Task: estimate the hybrid DFT (HSE06) result for defect complex of an oxygen vacancy and an added fluorine atom near the a-Al₂O₃/a-SiO₂ heterointerface (within non-crystalline Al₂O₃, 5.2 Å from interface no. 1) (remark: one site in one model; one charge is only metastable; the glass itself may hold the carrier; includes a wider rearrangement of the stack; this method missed its lab check).
Answer: (+1/0) charge transition level above the VBM of amorphous Al₂O₃ 5.72 eV